Simulation summary

## trigonal Cd2Al2Se3Te2 (space group P-3m1), fixed Mg2Al2Se3Te2 cell
HSE06+D3 results
minimum optical phonon frequency ω_min at the Γ point (imaginary modes negative): 29.61 cm⁻¹

## CsCl-type CsBr (space group Pm-3m)
PET-OMAD-S (machine-learned potential) results
longitudinal sound velocity v_l (polycrystalline): 2.434 km/s
S-wave velocity of the polycrystalline material: 1.398 km/s
elastic Debye temperature θ_D: 137.4 K
experimental value: longitudinal speed of sound 2.464 km/s (CsCl structure, polycrystal, derived from elastic constants and density, VRH average), transverse speed of sound 1.413 km/s (CsCl type, single crystal, 286 K, Hill average of single-crystal constants, ultrasonic pulse), Debye temperature 125 K (from measurements near half the Debye temperature)

## Heusler NbRu2Al, +1.5% strain applied along the [111] axis
HSE06 results
remark: doubtful
calculated smallest direct gap: 0.502 eV

## orthorhombic Zn7S3Te4 (space group Imm2)
PBEsol results
electron band mass: 0.11 m₀

## rhombohedral Cd2Zn3S2Te3 (space group R3m), under 0.5 GPa
r2SCAN results
minimum optical phonon frequency ω_min at the Γ point (imaginary modes negative): 24.66 cm⁻¹

## trigonal Cd4Zn2SSe5 (space group P3m1)
PBEsol+D3(BJ) results
electron band mass: 0.08 m₀

## rhombohedral Be2Cd2ZnTe5 (space group R3m)
HISS+SOC results
calculated smallest direct gap: 2.149 eV

## cubic PdAl2 (space group Fm-3m)
PBEsol results
density of states N(E) averaged over approximately E_F ± 0.2 eV: 0.383 states/eV per atom
mean carrier speed at the Fermi energy: 10.65 10⁵ m/s

## orthorhombic MoAgNi2 (space group Pmm2)
HSE06 results
calculated bandgap energy: 0.00 eV

## hexagonal Ti6Zn2As (space group P-62m)
LDA results
remark: doubtful: it includes the strain energy of another functional's geometry
formation energy from the elements: -0.36 eV atom⁻¹

## trigonal PtSi4C4Sn (space group P3m1)
PET-OMat-S (machine-learned potential) results
cell volume per atom: 13.0 Å³/atom

## tetragonal NbSbP2O10 (space group P4mm), (001) plane strained biaxially by +1.6%
HISS+SOC results
calculated smallest direct gap: 4.001 eV

## tetragonal Y2SiSe (space group I41/amd)
MACE-MPA-0 (machine-learned potential) results
compression modulus: 67 GPa

## MgScPtAu (space group F-43m)
optPBE-vdW results
compression modulus: 110 GPa

## tetragonal YTi2N3 (space group I4/mmm), fixed YZr2N3 cell
HSE06 results
remark: without LO-TO splitting
highest optical phonon frequency at Γ: 537 cm⁻¹

## Hf3Ru2Cu (space group P4/mmm)
HSE06 results
remark: without LO-TO splitting
highest optical phonon frequency at Γ: 216 cm⁻¹